| Crystal | Symmetry | System | Method | Remark | Result |
|---|---|---|---|---|---|
| α-alumina | #167 | W-on-Al substitution (W_Al), net spin 0 μB at charge -3 and 1 μB at charge -4 | HSE06 | one charge is never the lowest (negative U); an unsure charge correction; one vibration describes it poorly; a lower state was found; such values missed their lab check | Huang–Rhys factor S for relaxation in charge state -3 from the geometry of charge state -4 37; effective harmonic phonon energy of the q = -3 potential energy curve in the -3/-4 configuration coordinate diagram 41 meV; effective harmonic phonon energy of the q = -4 potential energy curve in the -3/-4 configuration coordinate diagram 46 meV |
| amorphous multicomponent oxide with In, Ga and Zn cations in a mole ratio of 1:2:1 | - | O atom (bonded to 2 In and 2 Ga at 1.92 to 2.52 Å), defect-free, quenched sample 8 | r2SCAN | such values missed their lab check; a learned potential made the glass | ¹⁷O quadrupole coupling constant (C_Q) -4.02 MHz; EFG tensor asymmetry 0.79 |
| 4H-SiC (P63mc) with O on 1.56% of the Si sites (7.6×10²⁰ cm⁻³) | - | periodic array of neutral dopants, site beside 4 C (hexagonal), at the undoped r2SCAN lattice, site symmetry m, no spin-orbit coupling | LAK on r2SCAN geometries | not checked against measurements; another form is close in energy, and other methods may prefer it; other states lie between the host-like edges | calculated bandgap shift upon doping, measured between the host-like band edges -0.012 eV |
| the third intermediate in the aqueous cleavage of the Si-O bond of Si(OSi(OH)3)F2-OSi(OH)3 (a cluster model of SiO2) by water (helped by H3PO4) | - | 3 further explicit waters, etchant at 1 mol/L, associative path; at this point: adduct | ωB97M-V/SMD//B3LYP-D4 | - | WBI of the Si–O bond to the leaving group 0.36; IAO atomic charge at the Si centre 2.00 e; IAO charge on the leaving O -0.86 e |
| B-Nb2O5 | C2/c | Se on O's site, on the 8f site with 2 Nb neighbours at a mean 1.94 Å | DD-RSH-CAM | - | (0/4+) thermodynamic transition level above the valence band edge 3.42 eV; (0/4+) thermodynamic transition level below the conduction band edge 1.39 eV |
| wurtzite aluminum nitride | - | Be-on-Al substitution next to a S-on-N substitution (Be_Al–S_N), charge +1, spin 1/2, about Cs symmetry, nucleus: Al with 4 N at 1.89 to 1.90 Å, 2.85 Å from the atom with the most spin | DD-PBE0 on HSE06 geometries | - | quadrupole coupling constant CQ(²⁷Al) 1.30 MHz; Voronoi spin population of the atom -0.003 electrons |
| the reaction Si2H6* + Cl* → SiH3SiH2* + HCl* on Co/Si-terminated CoSi(100) precovered with 8.5 Cl per nm² | - | 1.17 nm² cell | r2SCAN+rVV10//rev-vdW-DF2 | the same calculation in rev-vdW-DF2 missed its lab check on clean surfaces' barriers; the surface itself rearranges; the layer rearranges into a higher form than its reference, and a lower one may exist; the slab's lower magnetic state isn't used; it binds differently on the clean surface | change in transition-state energy from the clean surface, with both energies relative to the gas 4.58 eV |
| elementary step Co(CH2CHCH2)(CO)3* + O* → Co(CH2CHCH2)(CO)2* + CO2* on Co(0001) | - | - | harmonic transition-state theory on optB88-vdW//rev-vdW-DF2 | the same calculation in rev-vdW-DF2 missed its lab check on barriers; the saddle is only one stage's, and another may be higher; DFT didn't follow the whole path | log10(k_rev/s⁻¹) at 300 °C, per site at unit coverages 3.6 |